Computed values

| crystal | space group | case | method | result |
|---|---|---|---|---|
| CsRbTeF6 | P3 | neutral F vacancy (2-fold site), 27-atom cell, from the pure elements | HSE06 | formation energy 4.01 eV |
| SnGe5 | P21/m | (010) surface, 6.2 Å film, hydrogen-capped | vdW-DF2 | calculated electronic band gap 0.90 eV |
| CoIr2Ru | I-4m2 | - | rev-vdW-DF2 | density of states within about 0.4 eV of the Fermi energy 1.266 states/eV per atom |
| SbAsO3 | - | neutral Sb vacancy in a sheet, 30-atom cell | MGGAC | calculated largest spacing between adjacent energy levels near the Fermi level 3.005 eV; calculated gap between the highest occupied and lowest unoccupied levels 1.371 eV |